Simulation summary

Rh, thin film exposing the (0001) face, about 13 Å thick, with Ru for the outermost Rh / PBEsol / mean distance to the nearest neighbour: 2.625 Å / height between the outermost atoms: 10.81 Å / distance from a replaced site to the nearest atom of the rest of the film: 2.599 Å
RbNa2Bi (Fm-3m), (110) surface, 16.9 Å film / HSE06 / mean distance to the nearest neighbour: 3.316 Å / distance between the film's outermost nuclei: 17.68 Å / shortest distance between two atoms: 3.155 Å
intermetallic IrRhNi2 (100) (I-4m2, #119), 7.2 Å film / r²SCAN / mean distance to the nearest neighbour: 2.505 Å / distance between the film's outermost nuclei: 5.340 Å / shortest distance between two atoms: 2.469 Å
FrLuS2 (francium lutetium sulfide), thin film exposing the (11-20) face, about 8 Å thick (on the ordered crystal's own axes), with K for the outermost Fr / PBEsol / mean distance to the nearest neighbour: 2.762 Å / height between the outermost atoms: 6.143 Å / distance from a replaced site to the nearest atom of the rest of the film: 3.475 Å
intermetallic Ta6Ru5Rh, thin film exposing the (100) face, about 12 Å thick ({110} on the underlying tetragonal axes), with Mn for the outermost Ru / PBEsol / mean distance to the nearest neighbour: 2.606 Å / height between the outermost atoms: 10.45 Å / distance from a replaced site to the nearest atom of the rest of the film: 2.565 Å
intermetallic NiAl5 (110) (P4/mmm, #123), 3.9 Å film / r²SCAN / mean distance to the nearest neighbour: 2.591 Å / distance between the film's outermost nuclei: 2.153 Å / shortest distance between two atoms: 2.411 Å
intermetallic Sr2PdGa10 (101) (I4/mmm, #139), 12.9 Å film / r²SCAN / mean distance to the nearest neighbour: 2.683 Å / distance between the film's outermost nuclei: 12.38 Å / shortest distance between two atoms: 2.510 Å
YAgAl4Ge2 (yttrium silver aluminum germanide) (R-3m, #166), (10-10) slab, 6.1 Å film / r²SCAN / mean distance to the nearest neighbour: 2.563 Å / distance between the film's outermost nuclei: 5.316 Å / shortest distance between two atoms: 2.401 Å
Sc2CoGa, (110) film, about 9 Å thick, with Ru for the outermost Ga / PBEsol / mean distance to the nearest neighbour: 2.591 Å / height between the outermost atoms: 6.917 Å / distance from a replaced site to the nearest atom of the rest of the film: 2.565 Å
MgZn2Al2 (I4/mmm), (100) surface, 7.7 Å film / r²SCAN / mean distance to the nearest neighbour: 2.551 Å / distance between the film's outermost nuclei: 5.685 Å / shortest distance between two atoms: 2.393 Å
NiTa2O6 (nickel tantalum oxide) (P42/mnm, #136), (001) slab, 18.0 Å film / HSE06 / mean distance to the nearest neighbour: 1.930 Å / distance between the film's outermost nuclei: 17.50 Å / shortest distance between two atoms: 1.853 Å
BaSF (C2/m), (100) surface, 5.9 Å film / HSE06 / mean distance to the nearest neighbour: 2.347 Å / distance between the film's outermost nuclei: 4.685 Å / shortest distance between two atoms: 2.095 Å
intermetallic MgInSnBi (110) (P4mm, #99), 14.6 Å film / r²SCAN / mean distance to the nearest neighbour: 3.135 Å / distance between the film's outermost nuclei: 12.35 Å / shortest distance between two atoms: 3.042 Å
wurtzite MnSe (10-10), 3.6 Å film / HSE06 (remark: not the ground state) / mean distance to the nearest neighbour: 2.490 Å / distance between the film's outermost nuclei: 1.702 Å / shortest distance between two atoms: 2.490 Å
MgLaSn (I4/mmm), (100) surface, 9.1 Å film / r²SCAN / mean distance to the nearest neighbour: 3.128 Å / distance between the film's outermost nuclei: 6.968 Å / shortest distance between two atoms: 3.041 Å
intermetallic LaScCu4 (10-10) (P6/mmm, #191), 14.6 Å film / r²SCAN / mean distance to the nearest neighbour: 2.577 Å / distance between the film's outermost nuclei: 13.21 Å / shortest distance between two atoms: 2.376 Å